Calculated properties

the spin-polarised Bethe-Salpeter equation (on G0W0's levels from HSE06) run on Ca3VO4 in Pm-3m, no. 221 finished: E_dd (lowest exciton, BSE) = 0.85 eV